PBEsol predicts that LaInOSe2 (space group Aem2, no. 39) has a heat of formation of -1.8 eV per atom.